DFT results

* PhSH adsorbed on TiN(111), with a full layer of O in the places of the next N, and H on one O in three, molecular adsorption, coverage 1.08 nm⁻²: rev-vdW-DF2 (remark: not checked against measurements; an idealized termination) E_ad (negative values indicate attraction to the surface) -0.80 eV
* Si0.5Ge0.5(100)-(2×1), with one H on each dimer atom, Zr atom (in C6H18N3Zr; bonded to 3 N, and to Si of the surface) of the adsorbed product of the step Si-H* + Zr(NMe2)4 → Si-Zr(NMe2)3* + HNMe2, coverage 0.82 per nm²: r2SCAN on r2SCAN+rVV10 geometries (remark: one random arrangement of the alloy; the product may have lower forms) Bader effective charge of zirconium in the ground state 2.17 e, Bader charge on Zr in the core-hole state, including the charge of the hole 1.95 e, Bader electron gain ΔN of the adsorbate in response to core ionization (overestimates the transferred charge) 0.44
* the reaction CH2CHCHCH2* → CH2CHCHCH* + H* on Ru(0001): r2SCAN+rVV10//rev-vdW-DF2 (remark: not checked against measurements) reaction energy E_rxn, non-interacting separate adsorbates -0.34 eV
* reaction intermediate of SiF4 + Al(CH3)2Cl → SiClF3 + Al(CH3)2F (ligand exchange, gas phase), spin multiplicity 1, containing both the breaking and the forming bonds: PW6B95-D3(BJ)//ωB97X-D3(BJ) (remark: not checked against measurements) enthalpy relative to the separated reactants at 298 K 6.5 kJ mol⁻¹
* gas-phase reaction WCl5 + cyclo[NHSiH2NHSiH2] → W(NHSiH2NHSiH2Cl)Cl4, second reactant: a molecular model of a silazane ring of two Si; surface modeled: silicon nitride: r2SCAN-D4//ωB97X-D3(BJ) (remark: not checked against measurements; a structure keeps a stray imaginary mode; strong spin-orbit coupling is left out) enthalpy barrier at 298 K with respect to the free reactants on the doublet potential energy surface -58.5 kJ mol⁻¹
* a-InZnO (In:Zn = 1:3), O atom (bonded to 1 In and 3 Zn at 1.95 to 2.09 Å), no defects, quench #2: r2SCAN meta-GGA (remark: such values missed their lab check; a learned potential made the glass) C_Q(¹⁷O) -1.74 MHz, η_Q 0.75
* the reaction SiH3I* → SiH3* + I* on Si-terminated CoSi2(111): optB88-vdW//rev-vdW-DF2 (remark: not checked against measurements) reaction energy E_rxn, non-interacting separate adsorbates -1.07 eV
* hexagonal aluminum nitride (P63mc, no. 186), Sc_Al at the (0001) I2 stacking fault, charge state 0: r2SCAN meta-GGA (remark: not checked against measurements) segregation energy at the site closest to the fault plane (negative = bound) 0.072 eV, minimum segregation energy among sites near the fault, negative if attractive -0.024 eV, change in fault energy per 1% of sites, estimated for a dilute random solid solution 6.7 mJ/m²
* the Σ41 (910)[001] symmetric tilt grain boundary in bcc Nb: r2SCAN meta-GGA (remark: not checked against measurements; may depend on the cell's size) work of separation of the interface 4.30 J/m^2
* antipolar orthorhombic (Pbca) ZrO2 with Sc on 6.25% of the cation sites and Nb on 6.25% of the cation sites, stress-free, one quasi-random Zr28Sc2Nb2O64 cell: HSE06 on r2SCAN+rVV10 geometries (remark: not checked against measurements) calculated band gap (counting any defect levels) 4.72 eV
* gas-phase reaction PH → P + H: ωB97M(2)//PBE0-D3(BJ) reaction enthalpy for bond cleavage at 298 K 293.3 kJ mol⁻¹
* fragmentation of a free MgF molecule into Mg⁺ + F⁻ by inelastic electron scattering: B2GP-PLYP-D3(BJ)//ωB97X-D3(BJ) (remark: not checked against measurements) 0 K thermochemical limit for the reaction 8.68 eV
* non-crystalline Al2O3 with 7.2 surface OH groups per square nanometer, reaction [C2F3O2]* + Mo(CO)6 → [C2F3O2]Mo(CO)5* + CO at a full inhibitor layer of CF3COOH (bound by CF3COOH + OH* → C2O2F3* + H2O; 3.6 per nm²), less one molecule per cell,, simulation cell cross-section 1.11 nm²: ωB97M-V//r2SCAN+rVV10 (remark: not checked against measurements; one patch of a glass that a learned potential made; the slab has a lower form) saddle-point energy relative to the isolated reactants 0.32 eV, activation energy from the adsorbed state 1.44 eV, reaction energy from the separated reactants to the adsorbed products 0.22 eV, ΔE, separated reactants → separated products 0.43 eV
* the reaction AlF2* → AlF* + F* on Ir(111): r2SCAN+rVV10//rev-vdW-DF2 (remark: this method puts whole depositions too far uphill) reaction energy E_rxn, non-interacting separate adsorbates 1.10 eV
* aqueous cleavage of the Si-N bond of Si(NH2)2-NH in the ring Si(NH2)2NH(SiH2NH)2 (a cluster model of silicon nitride) by HF with H3O⁺, associative route in 1 M pre-associated etchant with 3 extra explicit solvent waters: ωB97M-V/SMD//B3LYP-D4 (remark: this method missed its lab check) ΔG(INT3, adduct) vs. separated reactants at 25 °C -86.6 kJ mol⁻¹, free energy of TS4 (2 hydrogen transfers) relative to the isolated reactants at 25 °C -61.3 kJ mol⁻¹, ΔG of adduct intermediate IM4 with respect to the separate reactants at 25 °C -131.8 kJ mol⁻¹, G_rel of the 5th TS (Si-N bond scission, T = 25 °C, referenced to separated reactants) -107.3 kJ mol⁻¹, Gibbs energy ΔG of the post-reactive complex relative to the reactants at infinite separation (25 °C) -178.7 kJ mol⁻¹
* t-phase ZrO2 (space group P42/nmc) with 18.8 cation% Ce, fully relaxed, single Zr26Ce6O64 SQS: HSE06 on r2SCAN+rVV10 geometries (remark: the same calculation in r2SCAN+rVV10 missed its lab check) relative energy (polar Pca2_1 phase = 0) 1.5 meV per formula unit
* Hf0.5Zr0.5O2 + 6.25 at.% Si (cation basis), orthorhombic Pbca, antipolar, +3% biaxial strain relative to the polar phase's (001) plane, lowest-energy orientation for this phase, one Hf15Zr15Si2O64 SQS cell: HSE06 on r2SCAN+rVV10 geometries (remark: not checked against measurements) calculated band gap (counting any defect levels) 5.23 eV
* silicon, Fe_Si, charge 0, spin 2, about Cs symmetry, nucleus: Fe with 4 Si at 2.39 to 2.44 Å, part of the defect and with the most spin: DD-PBE0 on HSE06 geometries (remark: transition-metal guests' couplings missed their lab check; the orbital term is left out, and may be large) isotropic component of the ⁵⁷Fe A tensor -4.49 MHz, ⁵⁷Fe dipolar hyperfine parameter A_dip (A∥ = A_iso + 2A_dip) -1.16 MHz
* SiF2⁺ formation from gas-phase SiF3 (e⁻ + SiF3 → SiF2⁺ + F + 2e⁻): ωB97M-V//ωB97X-D3(BJ) (remark: not checked against measurements) 0 K thermochemical limit for the reaction 15.06 eV
* gas-phase bond fission of MnOCl2 yielding MnCl2 + O: CCSD(T)//ωB97X-D3(BJ) (remark: not checked against measurements; some of this molecule's thresholds have a large triples correction; spin-contaminated) ΔE_diss(0 K) 2.39 eV
* HF2⁻-mediated Si–N bond breaking in the SiH(OH)2-NHSiH3 cluster model of silicon nitride in water, 3 additional explicit water molecules, 1 M etchant, associative pathway, not the lowest path found: LC-ωPBE-D3(BJ)/SMD//B3LYP-D4 (remark: this method missed its lab check; ωB97M-V's Si-N barriers are far below those from measured etch rates) maximum Gibbs energy rise from the reactants or any minimum to a later transition state at 25 °C 66.3 kJ mol⁻¹
* boron-doped wurtzite AlN (4.17% of cation sites), 0 GPa, one Al46B2N48 quasirandom supercell, spatially uniform +P to −P switching through P6_3/mmc: r2SCAN+rVV10 V/N_cation at the transition state 19.17 Å³, c/a at the transition state 1.292, calculated band gap (at the transition state) 3.72 eV
* non-crystalline SiO2 with 4.1 surface OH groups per square nanometer, reaction O-[C3H9Si]* + MoO2Cl2 → O-MoO2Cl* + [C3H9Si]Cl at a full inhibitor layer of (diethylamino)trimethylsilane (bound by SiMe3(NEt2) + H* → SiC3H9* + C4H11N; 2.8 per nm²), less one molecule per cell,, simulation cell cross-section 1.45 nm²: optB88-vdW//r2SCAN+rVV10 (remark: not checked against measurements; one patch of a glass that a learned potential made; the slab has a lower form) saddle-point energy relative to the isolated reactants 0.89 eV, activation energy from the adsorbed state 1.51 eV, reaction energy from the separated reactants to the adsorbed products -0.43 eV, ΔE, separated reactants → separated products 0.43 eV
* the third transition state in the aqueous cleavage of the Sn-O bond of Sn(OH)3-OIn(OH)2(H2O) (a cluster model of an oxide of In, Ga, Zn or Sn, such as IGZO or ITO) by H3PO4, 3 further explicit waters, etchant at 1 mol/L, a path on which the metal first binds the new group; at this point: Sn-O breaks: ωB97M-V/SMD//B3LYP-D4 Wiberg bond order between the central Sn and the leaving O 0.05, intrinsic atomic orbital (IAO) charge on the Sn center 1.98 e, leaving O atom charge (IAO) -0.93 e